Calculated properties

a test of r2SCAN+U's magnetic order (no splitting calculated) run on PdTlF6 (P2_1/c, no. 14) (remark: not an altermagnet) finished: mean altermagnetic splitting in HSE06 = 0.000 eV